Simulation summary

When the monoclinic Fe4GaZn (100) surface [#12] (film thickness 3.5 Å) is calculated with GGA-PBEsol, the average distance from each atom to its closest neighbor is 2.252 Å, the distance between the top and bottom atomic planes of the slab is 2.788 Å and the shortest nearest-neighbor distance is 2.136 Å. We ran r2SCAN+D3(BJ) on an ultrathin sheet of monoclinic ordered Hf0.5Ti0.5S0.5Se1.5 [#12] (thickness of 2 layers) and found that its average distance from each atom to its closest neighbor is 2.522 Å, its distance between the outermost atomic planes is 9.358 Å and its mean spacing of neighbouring layers is 6.131 Å. When the monoclinic GeNiRuSi (100) surface [#4] (film thickness 9.3 Å) is calculated with r²SCAN, the average distance from each atom to its closest neighbor is 2.348 Å, the distance between the top and bottom atomic planes of the slab is 8.461 Å and the shortest nearest-neighbor distance is 2.281 Å. When a (100)-oriented slab of Co2PtRh (about 7 Å thick, with aluminum in place of the outermost cobalt) is calculated with GGA-PBEsol, the average distance from each atom to its closest neighbor is 2.501 Å, the distance between the outermost atomic planes is 5.669 Å and the first-neighbor distance from a substitutional site to the film's host atoms is 2.466 Å. We ran r²SCAN on the rhombohedral AgAu2Zn (11-20) surface [#166] (film thickness 7.2 Å) and found that its average distance from each atom to its closest neighbor is 2.668 Å, its distance between the top and bottom atomic planes of the slab is 5.806 Å and its shortest nearest-neighbor distance is 2.606 Å. When the (100) surface of SrScHfPt2 [I-4m2] (4.5 Å film) is calculated with r²SCAN, the average distance from each atom to its closest neighbor is 2.656 Å, the distance between the top and bottom atomic planes of the slab is 2.815 Å and the shortest nearest-neighbor distance is 2.491 Å. We ran GGA-PBEsol on the hexagonal Au3Mn (0001) surface [#194] (film thickness 11.7 Å) (remark: not the ground state) and found that its average distance from each atom to its closest neighbor is 2.802 Å, its distance between the top and bottom atomic planes of the slab is 9.434 Å and its shortest nearest-neighbor distance is 2.784 Å. We ran r2SCAN+D3(BJ) on an ultrathin sheet of rhombohedral Bi2InSe4 [#166] (layer number N = 1) and found that its average distance from each atom to its closest neighbor is 2.863 Å, its distance between the outermost atomic planes is 10.33 Å and its cell length a is 4.138 Å. When the tetragonal CoGaMo (100) surface [#107] (film thickness 11.0 Å) is calculated with r²SCAN, the average distance from each atom to its closest neighbor is 2.461 Å, the distance between the top and bottom atomic planes of the slab is 9.838 Å and the shortest nearest-neighbor distance is 2.427 Å. We ran r²SCAN on the (110) surface of Ta3WMo2 [P4/mmm] (9.0 Å film) and found that its average distance from each atom to its closest neighbor is 2.729 Å, its distance between the top and bottom atomic planes of the slab is 6.791 Å and its shortest nearest-neighbor distance is 2.701 Å. We ran r²SCAN on the (100) surface of Mg5Sc4 [I4/mmm] (9.4 Å film) and found that its average distance from each atom to its closest neighbor is 3.049 Å, its distance between the top and bottom atomic planes of the slab is 7.765 Å and its shortest nearest-neighbor distance is 3.001 Å. When the tetragonal NbRh (101) surface [#123] (film thickness 11.4 Å) is calculated with r²SCAN (remark: doubtful: the cells may differ in a second way, such as a distortion that only some of them made, so their differences needn't come from the stated change), the average distance from each atom to its closest neighbor is 2.660 Å, the distance between the top and bottom atomic planes of the slab is 9.310 Å and the shortest nearest-neighbor distance is 2.645 Å. When the monoclinic CoScSi2Ti (010) surface [#12] (film thickness 5.8 Å) is calculated with r²SCAN, the average distance from each atom to its closest neighbor is 2.361 Å, the distance between the top and bottom atomic planes of the slab is 4.391 Å and the shortest nearest-neighbor distance is 2.151 Å. We ran GGA-PBEsol on a (001)-oriented slab of Al5Ni2 (about 10 Å thick, with indium in place of the outermost aluminum) and found that its average distance from each atom to its closest neighbor is 2.406 Å, its distance between the outermost atomic planes is 9.690 Å and its first-neighbor distance from a substitutional site to the film's host atoms is 2.642 Å. When the rhombohedral B2Ga3P3Sb2 (11-20) surface [#160] (film thickness 5.6 Å) is calculated with r²SCAN, the average distance from each atom to its closest neighbor is 2.177 Å, the distance between the top and bottom atomic planes of the slab is 5.097 Å and the shortest nearest-neighbor distance is 1.682 Å. When the (001) face of tetragonal lanthanum orthotantalate (LaTaO4) [#88] (film thickness 11.5 Å) is calculated with HSE, the average distance from each atom to its closest neighbor is 1.957 Å, the distance between the top and bottom atomic planes of the slab is 10.45 Å and the shortest nearest-neighbor distance is 1.828 Å. We ran HSE06+D3 on an ultrathin sheet of hexagonal ordered In0.5Ga0.5Se0.5Te0.5 [#186] (thickness of 3 layers) and found that its average distance from each atom to its closest neighbor is 2.638 Å, its distance between the outermost atomic planes is 22.44 Å and its mean spacing of neighbouring layers is 8.654 Å. We ran r²SCAN on the tetragonal Nb4Ta5Zr (101) surface [#123] (film thickness 9.7 Å) and found that its average distance from each atom to its closest neighbor is 2.760 Å, its distance between the top and bottom atomic planes of the slab is 8.703 Å and its shortest nearest-neighbor distance is 2.632 Å. When the monoclinic Mo3Ti4 (110) surface [#12] (film thickness 8.0 Å) is calculated with r²SCAN, the average distance from each atom to its closest neighbor is 2.584 Å, the distance between the top and bottom atomic planes of the slab is 6.959 Å and the shortest nearest-neighbor distance is 2.469 Å. When the orthorhombic ordered HfTa0.5Nb0.5Ge (100) surface [#71] (film thickness 5.7 Å) is calculated with r²SCAN, the average distance from each atom to its closest neighbor is 2.722 Å, the distance between the top and bottom atomic planes of the slab is 3.908 Å and the shortest nearest-neighbor distance is 2.673 Å. We ran r²SCAN on the (10-10) surface of BaY2S3 [P-3m1] (3.4 Å film) and found that its average distance from each atom to its closest neighbor is 2.563 Å, its distance between the top and bottom atomic planes of the slab is 2.284 Å and its shortest nearest-neighbor distance is 2.422 Å. When the trigonal Ca2MgO3 (11-20) surface [#164] (film thickness 6.5 Å) is calculated with HSE, the average distance from each atom to its closest neighbor is 2.107 Å, the distance between the top and bottom atomic planes of the slab is 5.005 Å and the shortest nearest-neighbor distance is 1.981 Å. When the monoclinic Au9Sn (010) surface [#12] (film thickness 4.2 Å) is calculated with r²SCAN, the average distance from each atom to its closest neighbor is 2.809 Å, the distance between the top and bottom atomic planes of the slab is 2.248 Å and the shortest nearest-neighbor distance is 2.790 Å. We ran r2SCAN+D3(BJ) on an ultrathin sheet of monoclinic antimony(III) sulfide (Sb2S3) [#11] (layer number N = 1) and found that its average distance from each atom to its closest neighbor is 2.510 Å, its distance between the outermost atomic planes is 2.950 Å, its cell length a is 3.834 Å and its b is 11.83 Å. When the (110) surface of FeCo2Pt5Ni2 [P2/m] (6.9 Å film) is calculated with GGA-PBEsol, the average distance from each atom to its closest neighbor is 2.496 Å, the distance between the top and bottom atomic planes of the slab is 6.028 Å and the shortest nearest-neighbor distance is 2.370 Å. When the monoclinic CuIn3 (110) surface [#11] (film thickness 3.5 Å) is calculated with r²SCAN, the average distance from each atom to its closest neighbor is 2.663 Å, the distance between the top and bottom atomic planes of the slab is 3.168 Å and the shortest nearest-neighbor distance is 2.630 Å. We ran r²SCAN on the tetragonal Ga2Ni2Sr (100) surface [#129] (film thickness 6.3 Å) and found that its average distance from each atom to its closest neighbor is 2.504 Å, its distance between the top and bottom atomic planes of the slab is 4.428 Å and its shortest nearest-neighbor distance is 2.286 Å. When the (11-20) surface of MgCd2Se2Te [P3m1] (8.7 Å film) is calculated with HSE, the average distance from each atom to its closest neighbor is 2.603 Å, the distance between the top and bottom atomic planes of the slab is 7.553 Å and the shortest nearest-neighbor distance is 2.506 Å. We ran GGA-PBEsol on the orthorhombic F4LiV (010) surface [#65] (film thickness 10.0 Å) and found that its average distance from each atom to its closest neighbor is 1.932 Å, its distance between the top and bottom atomic planes of the slab is 9.235 Å and its shortest nearest-neighbor distance is 1.885 Å. When the (10-11) surface of W4Ni9 [R-3m] (7.9 Å film) is calculated with r²SCAN, the average distance from each atom to its closest neighbor is 2.390 Å, the distance between the top and bottom atomic planes of the slab is 7.295 Å and the shortest nearest-neighbor distance is 2.272 Å. When the monoclinic In3La2Te6Y (010) surface [#12] (film thickness 13.3 Å) is calculated with HSE, the average distance from each atom to its closest neighbor is 3.160 Å, the distance between the top and bottom atomic planes of the slab is 11.27 Å and the shortest nearest-neighbor distance is 3.052 Å. When the tetragonal CsK2O4Os (100) surface [#119] (film thickness 9.6 Å) is calculated with r²SCAN, the average distance from each atom to its closest neighbor is 2.181 Å, the distance between the top and bottom atomic planes of the slab is 8.287 Å and the shortest nearest-neighbor distance is 1.792 Å.